Calculated properties

crystal	symmetry	theory	result
intermetallic Fe2Pd8Au	C2/m	r²SCAN+SOC	MCA constant 0.26 MJ/m³; magneto-crystalline anisotropy energy E_MCA 0.13 meV per magnetic atom; magnetic anisotropy field H_K 1.0 T; magnetic hardness parameter κ 0.88; theoretical maximum energy product 84 kJ/m³
intermetallic Fe3Rh4In	P4/mmm	r²SCAN+SOC	MCA constant 0.23 MJ/m³; magneto-crystalline anisotropy energy E_MCA 0.055 meV per magnetic atom; magnetic anisotropy field H_K 0.42 T; magnetic hardness parameter κ 0.39; theoretical maximum energy product 322 kJ/m³
intermetallic NiRh2Ir	C2/m	r²SCAN+SOC	MCA constant 2.23 MJ/m³; magneto-crystalline anisotropy energy E_MCA 0.73 meV per magnetic atom
intermetallic Mn2FePt	I-4m2	r²SCAN+SOC	MCA constant 6.56 MJ/m³; magneto-crystalline anisotropy energy E_MCA 0.75 meV per magnetic atom; magnetic anisotropy field H_K 28 T; magnetic hardness parameter κ 4.81; theoretical maximum energy product 71 kJ/m³
intermetallic Mn6NiPt	P4/mmm	r²SCAN+SOC	MCA constant -0.35 MJ/m³; magneto-crystalline anisotropy energy E_MCA -0.040 meV per magnetic atom
chromium manganese silicide (Cr2MnSi6)	C222	r²SCAN+SOC	MCA constant 0.0052 MJ/m³; magneto-crystalline anisotropy energy E_MCA 0.0017 meV per magnetic atom
intermetallic LaMnCo2	R-3m	r²SCAN+SOC	MCA constant 1.46 MJ/m³; magneto-crystalline anisotropy energy E_MCA 0.24 meV per magnetic atom
Ca2ScMn6Si6	I4/mmm	r²SCAN+SOC	MCA constant 0.36 MJ/m³
Fe12Ge3As2	R32	r²SCAN+SOC	MCA constant -1.05 MJ/m³; magneto-crystalline anisotropy energy E_MCA -0.12 meV per magnetic atom
barium nickel ruthenium arsenide (BaNiRuAs2)	I-4m2	r²SCAN+SOC	MCA constant -0.21 MJ/m³; magneto-crystalline anisotropy energy E_MCA -0.066 meV per magnetic atom
intermetallic Ni3RhPt12	P4/mmm	r²SCAN+SOC	MCA constant -1.91 MJ/m³; magneto-crystalline anisotropy energy E_MCA -0.69 meV per magnetic atom
manganese chromium telluride (Mn2CrTe6)	P-31m	r²SCAN+SOC	MCA constant 0.48 MJ/m³
sodium chromium zirconium selenide (Na2CrZrSe4)	P2/m	r²SCAN+SOC	MCA constant 0.041 MJ/m³; magneto-crystalline anisotropy energy E_MCA 0.046 meV per magnetic atom; magnetic anisotropy field H_K 0.41 T; magnetic hardness parameter κ 0.89; theoretical maximum energy product 13 kJ/m³
TiMnCu4Zn2	P4/mmm	r²SCAN+SOC	MCA constant -0.18 MJ/m³; magneto-crystalline anisotropy energy E_MCA -0.12 meV per magnetic atom
titanium iron silicide (Ti4Fe2Si5)	Ibam	r²SCAN+SOC	MCA constant 0.028 MJ/m³; magneto-crystalline anisotropy energy E_MCA 0.013 meV per magnetic atom
intermetallic Mn2Pt9Bi	P4/mmm	r²SCAN+SOC	MCA constant 0.29 MJ/m³; magneto-crystalline anisotropy energy E_MCA 0.17 meV per magnetic atom; magnetic anisotropy field H_K 1.2 T; magnetic hardness parameter κ 0.99; theoretical maximum energy product 75 kJ/m³
intermetallic ZrFeZn4	F-43m	r²SCAN+SOC	MCA constant 0.15 MJ/m³; magneto-crystalline anisotropy energy E_MCA 0.081 meV per magnetic atom
intermetallic NiPd2	Pnma	r²SCAN+SOC	MCA constant 0.38 MJ/m³; magneto-crystalline anisotropy energy E_MCA 0.097 meV per magnetic atom; magnetic anisotropy field H_K 2.0 T; magnetic hardness parameter κ 1.48; theoretical maximum energy product 43 kJ/m³
C18H12F4MnN2O6	P-1	r²SCAN+SOC	MCA constant 0.0043 MJ/m³; magneto-crystalline anisotropy energy E_MCA 0.011 meV per magnetic atom
intermetallic Zr2Fe	C2/m	r²SCAN+SOC	MCA constant 0.38 MJ/m³; magneto-crystalline anisotropy energy E_MCA 0.14 meV per magnetic atom
chromium manganese zinc nitride (Cr2MnZnN)	Amm2	r²SCAN+SOC	MCA constant 0.51 MJ/m³; magneto-crystalline anisotropy energy E_MCA 0.067 meV per magnetic atom
intermetallic CoPd4Pt4	I4/mmm	r²SCAN+SOC	MCA constant 0.96 MJ/m³; magneto-crystalline anisotropy energy E_MCA 0.80 meV per magnetic atom; magnetic anisotropy field H_K 5.3 T; magnetic hardness parameter κ 2.43; theoretical maximum energy product 41 kJ/m³
nickel iron selenide (NiFeSe2)	P-4m2	r²SCAN+SOC	MCA constant -0.20 MJ/m³; magneto-crystalline anisotropy energy E_MCA -0.047 meV per magnetic atom
TiNi12Zn3	P4/mmm	r²SCAN+SOC	MCA constant -0.16 MJ/m³; magneto-crystalline anisotropy energy E_MCA -0.016 meV per magnetic atom
intermetallic NbMnNi4	C2/m	r²SCAN+SOC	MCA constant 0.12 MJ/m³; magneto-crystalline anisotropy energy E_MCA 0.055 meV per magnetic atom
intermetallic CoNi5Ir6	Immm	r²SCAN+SOC	MCA constant 0.70 MJ/m³; magneto-crystalline anisotropy energy E_MCA 0.16 meV per magnetic atom
intermetallic Sc3HfFe8	R3m	r²SCAN+SOC	MCA constant 0.031 MJ/m³; magneto-crystalline anisotropy energy E_MCA 0.0043 meV per magnetic atom
cobalt nickel silicide (CoNiSi)	Pnma	r²SCAN+SOC	MCA constant 0.29 MJ/m³; magneto-crystalline anisotropy energy E_MCA 0.057 meV per magnetic atom; magnetic anisotropy field H_K 3.0 T; magnetic hardness parameter κ 2.49; theoretical maximum energy product 12 kJ/m³
intermetallic Nb5VRh2	P-4m2	r²SCAN+SOC	MCA constant -0.11 MJ/m³; magneto-crystalline anisotropy energy E_MCA -0.087 meV per magnetic atom
vanadium chromium phosphide (VCrP2)	P-3m1	r²SCAN+SOC	MCA constant 0.11 MJ/m³; magneto-crystalline anisotropy energy E_MCA 0.019 meV per magnetic atom
Zr2MnAl	P4/mmm	r²SCAN+SOC	MCA constant -0.064 MJ/m³; magneto-crystalline anisotropy energy E_MCA -0.030 meV per magnetic atom
intermetallic Mg2CoPd9	P4/mmm	r²SCAN+SOC	MCA constant 0.013 MJ/m³; magneto-crystalline anisotropy energy E_MCA 0.015 meV per magnetic atom